Calculated properties

| Crystal | Space group | Method | Result |
|---|---|---|---|
| MoRh$_2$Ir intermetallic | Amm2 | r²SCAN | avg. Bader charge (Mo) 1.10 e; avg. Bader charge (Rh) -0.28 e; avg. Bader charge (Ir) -0.54 e |
| MnCu$_4$Al intermetallic | Cmmm | r²SCAN | avg. Bader charge (Mn) 0.63 e; avg. Bader charge (Cu) -0.55 e; avg. Bader charge (Al) 1.56 e |
| Rb2S2O3·H2O | C2/m | r²SCAN | avg. Bader charge (Rb) 0.89 e; avg. Bader charge (H) 0.57 e; avg. Bader charge (S) 1.28 e; avg. Bader charge (O) -1.37 e |
| TiCuSn intermetallic | P6$_3$mc | r²SCAN | avg. Bader charge (Ti) 1.17 e; avg. Bader charge (Cu) -0.56 e; avg. Bader charge (Sn) -0.60 e |
| copper gold fluoride CuAu$_2$F$_8$ | P2$_1$/c | r²SCAN+U | avg. Bader charge (Cu) 1.49 e; avg. Bader charge (Au) 1.58 e; avg. Bader charge (F) -0.58 e |
| AgTeF$_5$ | C2/c | r²SCAN | avg. Bader charge (Ag) 0.84 e; avg. Bader charge (Te) 2.77 e; avg. Bader charge (F) -0.72 e |
| palladium bismuth phosphide Pd$_8$BiP$_2$ | C2/m | r²SCAN | avg. Bader charge (Pd) -0.08 e; avg. Bader charge (Bi) 0.54 e; avg. Bader charge (P) 0.06 e |
| Pd8InGe2 | C2/m | r²SCAN | avg. Bader charge (Pd) -0.24 e; avg. Bader charge (In) 0.77 e; avg. Bader charge (Ge) 0.56 e |
| Rh$_4$PtZn$_2$Ga intermetallic | P4/mmm | r²SCAN | avg. Bader charge (Rh) -0.32 e; avg. Bader charge (Pt) -0.41 e; avg. Bader charge (Zn) 0.52 e; avg. Bader charge (Ga) 0.67 e |
| lanthanum manganese arsenide La$_4$Mn$_2$As$_5$ | P-3m1 | r²SCAN+rVV10 | avg. Bader charge (La) 1.63 e; avg. Bader charge (Mn) 0.80 e; avg. Bader charge (As) -1.63 e |
| BaSeO4 | I41/a | r²SCAN | avg. Bader charge (Ba) 1.72 e; avg. Bader charge (Se) 2.99 e; avg. Bader charge (O) -1.18 e |
| Cd$_5$(BO$_3$)$_3$F | Cm | r²SCAN | avg. Bader charge (Cd) 1.39 e; avg. Bader charge (B) 2.41 e; avg. Bader charge (O) -1.49 e; avg. Bader charge (F) -0.78 e |
| Ca$_3$GeO$_4$Cl$_2$ | Pnma | r²SCAN | avg. Bader charge (Ca) 1.62 e; avg. Bader charge (Ge) 2.38 e; avg. Bader charge (O) -1.40 e; avg. Bader charge (Cl) -0.83 e |
| Sc$_8$RhPt$_2$ intermetallic | C2/m | r²SCAN | avg. Bader charge (Sc) 1.35 e; avg. Bader charge (Rh) -3.73 e; avg. Bader charge (Pt) -3.54 e |
| PtGa$_2$I$_6$Cl$_2$ | C2/m | r²SCAN+rVV10 | avg. Bader charge (Pt) -0.02 e; avg. Bader charge (Ga) 1.20 e; avg. Bader charge (I) -0.20 e; avg. Bader charge (Cl) -0.59 e |
| barium zirconium nitride Ba$_5$Zr$_2$N$_6$ | P-1 | r²SCAN | avg. Bader charge (Ba) 1.34 e; avg. Bader charge (Zr) 2.11 e; avg. Bader charge (N) -1.82 e |
| manganese iron copper nitride Mn$_2$FeCuN | P4/mmm | r²SCAN | avg. Bader charge (Mn) 0.82 e; avg. Bader charge (Fe) 0.55 e; avg. Bader charge (Cu) -0.55 e; avg. Bader charge (N) -1.65 e |
| SrAcPd2 intermetallic | No. 38 | r²SCAN | avg. Bader charge (Sr) 1.30 e; avg. Bader charge (Ac) 1.49 e; avg. Bader charge (Pd) -1.39 e |
| PrMo$_2$SbO$_9$ | C2/c | r²SCAN | avg. Bader charge (Pr) 2.38 e; avg. Bader charge (Mo) 2.75 e; avg. Bader charge (Sb) 2.02 e; avg. Bader charge (O) -1.10 e |
| Sc$_6$TeSe$_5$ | C2/m | r²SCAN | avg. Bader charge (Sc) 1.56 e; avg. Bader charge (Te) -1.37 e; avg. Bader charge (Se) -1.60 e |
| Eu3Pd2 | R-3 | r²SCAN | avg. Bader charge (Eu) 1.04 e; avg. Bader charge (Pd) -1.56 e |
| cesium barium protactinium telluride Cs$_3$Ba$_2$PaTe$_6$ | C2/m | r²SCAN+rVV10 | avg. Bader charge (Cs) 0.76 e; avg. Bader charge (Ba) 1.40 e; avg. Bader charge (Pa) 1.97 e; avg. Bader charge (Te) -1.18 e |
| SmCo(SeO3)2Cl | #2 | r²SCAN+U | avg. Bader charge (Sm) 2.30 e; avg. Bader charge (Co) 1.42 e; avg. Bader charge (Se) 2.08 e; avg. Bader charge (Cl) -0.71 e; avg. Bader charge (O) -1.19 e |
| gallium telluride Ga$_2$Te$_3$ | Cc | r²SCAN+rVV10 | avg. Bader charge (Ga) 0.67 e; avg. Bader charge (Te) -0.45 e |